Simulation summary

formula, space group, case, functional, remark, result
GaNbO4, Cmcm, on the lattice of LuNbO4, r2SCAN meta-GGA, -, mean nearest-neighbour (NN) spacing 1.865 Å; average Ga-site bond length (6 nearest neighbors) 2.137 Å
ZrTaC, R3m, on the lattice of TiTaC, r2SCAN meta-GGA, -, mean nearest-neighbour (NN) spacing 2.147 Å; average Zr-site bond length (3 nearest neighbors) 2.220 Å
MnCoZn4, P4/mmm, "under uniaxial strain of -3% in the [100] direction, other dimensions fixed", DFT (PBEsol), -, mean nearest-neighbour (NN) spacing 2.490 Å; shortest Mn–neighbor distance in the first coordination shell 2.549 Å; d_max from Mn to its first coordination shell 2.753 Å
Mg2SnS3O, Cm, shear strain of +5.4% between the [001] and [010] directions, HSE06 hybrid DFT, -, mean nearest-neighbour (NN) spacing 2.230 Å; shortest Sn–neighbor distance in the first coordination shell 2.152 Å; d_max from Sn to its first coordination shell 2.218 Å
PdV2O6, P-1, cell parameters taken from CuV2O6, DFT (PBEsol), -, mean nearest-neighbour (NN) spacing 1.739 Å; average Pd-site bond length (4 nearest neighbors) 1.949 Å
Mg2NiO3, Immm, "under uniaxial strain of -1.5% in the [100] direction, other dimensions fixed", HSE06 hybrid DFT, -, mean nearest-neighbour (NN) spacing 2.075 Å; shortest Mg–neighbor distance in the first coordination shell 2.069 Å; d_max from Mg to its first coordination shell 2.095 Å
LiTiZnGa, Pmmm, on the lattice of MgTiZnGa, r2SCAN meta-GGA, -, mean nearest-neighbour (NN) spacing 2.770 Å; average Li-site bond length (12 nearest neighbors) 2.831 Å
AgGaSe2, P-4m2, "under uniaxial strain of +2.4% in the [110] direction, other dimensions fixed", r2SCAN meta-GGA, -, mean nearest-neighbour (NN) spacing 2.507 Å; shortest Ag–neighbor distance in the first coordination shell 2.658 Å; d_max from Ag to its first coordination shell 2.658 Å
AgCu2Br4, I-4, cell parameters taken from AgCu2I4, r2SCAN meta-GGA, -, mean nearest-neighbour (NN) spacing 2.509 Å; average Br-site bond length (3 nearest neighbors) 2.570 Å
LaGe, Pnma, cell parameters taken from ZrGe, r2SCAN meta-GGA, -, mean nearest-neighbour (NN) spacing 2.591 Å; average La-site bond length (7 nearest neighbors) 2.870 Å
MgTe, F-43m, "+2.4% uniaxial strain along [001], other dimensions held", r2SCAN meta-GGA, -, mean nearest-neighbour (NN) spacing 2.821 Å; shortest Te–neighbor distance in the first coordination shell 2.821 Å; d_max from Te to its first coordination shell 2.821 Å
CoAu2CuSn2, Immm, "under uniaxial strain of +1.5% in the [100] direction, other dimensions fixed", DFT (PBEsol), not the ground state, mean nearest-neighbour (NN) spacing 2.668 Å; shortest Sn–neighbor distance in the first coordination shell 2.731 Å; d_max from Sn to its first coordination shell 2.875 Å
ScCoNiB2, I-4m2, on the lattice of YCoNiB2, r2SCAN meta-GGA, -, mean nearest-neighbour (NN) spacing 2.196 Å; average Sc-site bond length (16 nearest neighbors) 2.891 Å
ordered GaP0.4Sb0.6, I-4m2, cell parameters taken from Al5P2Sb3, r2SCAN meta-GGA, -, mean nearest-neighbour (NN) spacing 2.520 Å; average Ga-site bond length (4 nearest neighbors) 2.555 Å
MgRh2In, Fm-3m, cell parameters taken from MgNi2In, r2SCAN meta-GGA, -, mean nearest-neighbour (NN) spacing 2.649 Å; average Rh-site bond length (8 nearest neighbors) 2.649 Å
SrSnS2, P4/mmm, cell parameters taken from CaSnS2, r2SCAN meta-GGA, -, mean nearest-neighbour (NN) spacing 2.877 Å; average Sr-site bond length (6 nearest neighbors) 2.879 Å